DFT results

Within HISS, Ge on Si's site near the interface of HfO2/SiO2 on Si(001) (0.7 Å into the amorphous SiO2 from interface 2, the first interface of SiO2 with HfO2, at a site bonded to 4 O) (remark: one site in one model; includes a wider rearrangement of the stack; not converged with the cell's size; the same calculation in HSE06 missed its lab check) is found to have a defect level (0/-2) above EV of silicon of 0.40 eV. Within HISS, near-interface N_Si–H complex in SiO₂/Si(001) model 3 (7.3 Å on the silicon side of interface no. 1) (remark: one site in one model; one charge is only metastable; the passivant doesn't stay bonded at the defect; the same calculation in HSE06 missed its lab check) is found to have a defect level (+1/0) above EV of silicon of -0.22 eV.